DFT results

BaMnRhAs2 (No. 119)
functional: GGA-PBEsol
mean density of states in a window of roughly ±0.4 eV centred on E_F: 0.760 states/eV per atom
DOS spin polarization near E_F: -7.31 %
maximum site-projected spin moment: 2.472 Bohr magnetons

RhPt2B (No. 59), neutral Pt monovacancy (VPt), cell size N_atoms = 32
functional: rev-vdW-DF2
mean density of states in a window of roughly ±0.4 eV centred on E_F: 0.709 states/eV per atom

Pd4Ni4Ge5Si3 (No. 6), Cu substituting for Ni (CuNi) (next to 5 Ge, 3 Ni, 1 Pd and 1 Si), 1 of 8 replaced
functional: GGA-PBEsol
mean density of states in a window of roughly ±0.4 eV centred on E_F: 0.313 states/eV per atom

Ta2Mo2Se5Te3 (No. 1), neutral Ta monovacancy (VTa) (next to 5 Se and 1 Te), cell size N_atoms = 24
functional: r2SCAN+rVV10
mean density of states in a window of roughly ±0.4 eV centred on E_F: 0.301 states/eV per atom

La8SnSb3Te4 (R-3m), neutral B interstitial, 32-atom cell
functional: r²SCAN
mean density of states in a window of roughly ±0.4 eV centred on E_F: 0.388 states/eV per atom

VB2 (No. 164)
functional: r2SCAN+SOC
mean density of states in a window of roughly ±0.4 eV centred on E_F: 0.374 states/eV per atom

Cr3Ru (No. 123)
functional: optB86b-vdW
mean density of states in a window of roughly ±0.4 eV centred on E_F: 1.124 states/eV per atom
DOS spin polarization near E_F: 11.93 %
maximum site-projected spin moment: 0.645 Bohr magnetons

Ba2ZnGa3Al4 (No. 21)
functional: HSEsol
mean density of states in a window of roughly ±0.4 eV centred on E_F: 0.249 states/eV per atom

Mg2ScZn (P4mm), Cd substituting for Zn, 1 in 8
functional: r²SCAN
mean density of states in a window of roughly ±0.4 eV centred on E_F: 0.634 states/eV per atom

Si5C (No. 8), Sb substituting for Si (SbSi) (site 5 of 10), 10% Sb-doped
functional: GGA-PBEsol
mean density of states in a window of roughly ±0.4 eV centred on E_F: 0.212 states/eV per atom

GeNb2SiSb2 (P-4m2)
functional: optB86b-vdW
mean density of states in a window of roughly ±0.4 eV centred on E_F: 0.247 states/eV per atom

Y2Zn4GaAl3 (P-4m2)
functional: optB88-vdW
mean density of states in a window of roughly ±0.4 eV centred on E_F: 0.280 states/eV per atom

Rh6SnSb (No. 225), neutral Sn monovacancy (VSn), cell size N_atoms = 32
functional: LAK
mean density of states in a window of roughly ±0.4 eV centred on E_F: 0.890 states/eV per atom

PtNiCu2Al6 (No. 156)
functional: LDA
mean density of states in a window of roughly ±0.4 eV centred on E_F: 0.205 states/eV per atom

L12 VRh3, Fe substituting for vanadium (Fe_V), 12.5% Fe-doped
functional: AM05
mean density of states in a window of roughly ±0.4 eV centred on E_F: 0.807 states/eV per atom
DOS spin polarization near E_F: 4.44 %
total spin magnetic moment of the cell: 4.234 Bohr magnetons
maximum site-projected spin moment: 3.101 Bohr magnetons

Ba2SrZn (No. 123), neutral Sr-on-Ba antisite defect (SrBa), cell size N_atoms = 32
functional: HSE
mean density of states in a window of roughly ±0.4 eV centred on E_F: 0.911 states/eV per atom

Pd5HgSe (No. 123)
functional: vdW-DF
mean density of states in a window of roughly ±0.4 eV centred on E_F: 0.371 states/eV per atom

FeMn3Co2Pt4 (No. 38)
functional: GGA-PBEsol
remark: not the ground state
mean density of states in a window of roughly ±0.4 eV centred on E_F: 1.117 states/eV per atom
DOS spin polarization near E_F: -1.47 %
maximum site-projected spin moment: 3.661 Bohr magnetons
enthalpy of mixing ΔH_mix from the Amm2 end members FeCo5Pt4 and FeMn5Pt4: 20.08 meV per atom

Ba5InAl5 (No. 187)
functional: GGA-PBEsol
mean density of states in a window of roughly ±0.4 eV centred on E_F: 0.663 states/eV per atom

MgGa6Al (No. 123), neutral Mg monovacancy (VMg), cell size N_atoms = 32
functional: r2SCAN+SOC
mean density of states in a window of roughly ±0.4 eV centred on E_F: 0.348 states/eV per atom

ScTe (No. 194), (11-20) surface plane, 4.1 Å thick
functional: r²SCAN
mean density of states in a window of roughly ±0.4 eV centred on E_F: 0.806 states/eV per atom

SrNi4O8 (No. 166), F substituting for O (FO) (site 2 of 2), 1 of 16 replaced
functional: GGA-PBEsol
mean density of states in a window of roughly ±0.4 eV centred on E_F: 0.537 states/eV per atom
DOS spin polarization near E_F: 42.75 %
total spin magnetic moment of the cell: 4.886 Bohr magnetons
maximum site-projected spin moment: 0.990 Bohr magnetons

SrMg2YAu4 (R-3m), neutral Au-on-Mg antisite, 32-atom cell
functional: GGA-PBEsol
mean density of states in a window of roughly ±0.4 eV centred on E_F: 0.480 states/eV per atom

TiIr2Co3Al2 (P-4m2), neutral Co vacancy (14-fold site), 32-atom cell
functional: r²SCAN
mean density of states in a window of roughly ±0.4 eV centred on E_F: 0.428 states/eV per atom
DOS spin polarization near E_F: -17.34 %
maximum site-projected spin moment: 2.227 Bohr magnetons

Y2CuSe (P21/m), neutral Y vacancy (7-fold site), 32-atom cell
functional: r²SCAN
mean density of states in a window of roughly ±0.4 eV centred on E_F: 0.623 states/eV per atom

HfPd3Te7Se (No. 156), P substituting for Te (PTe) (site 2 of 7), 1 of 21 replaced
functional: SOGGA
mean density of states in a window of roughly ±0.4 eV centred on E_F: 0.452 states/eV per atom

La4Ni3Sb8 (No. 42), neutral Sb monovacancy (VSb) (site 2 of 3), cell size N_atoms = 30
functional: r²SCAN
mean density of states in a window of roughly ±0.4 eV centred on E_F: 0.521 states/eV per atom

CrCoNiPt (No. 47)
functional: HISS
mean density of states in a window of roughly ±0.4 eV centred on E_F: 0.363 states/eV per atom
DOS spin polarization near E_F: 4.90 %
maximum site-projected spin moment: 3.834 Bohr magnetons

ScRh4Ga3 (No. 166), Ni substituting for Rh (NiRh) (8-fold site), 1 of 16 replaced
functional: GGA-PBEsol
mean density of states in a window of roughly ±0.4 eV centred on E_F: 0.368 states/eV per atom

Hf7TiC6N2 (Cm)
functional: r2SCAN+rVV10
mean density of states in a window of roughly ±0.4 eV centred on E_F: 0.141 states/eV per atom

CuInHfO4 (No. 26)
functional: r²SCAN
mean density of states in a window of roughly ±0.4 eV centred on E_F: 0.202 states/eV per atom

CaLaPdCu (No. 38)
functional: GGA-PBEsol
mean density of states in a window of roughly ±0.4 eV centred on E_F: 0.678 states/eV per atom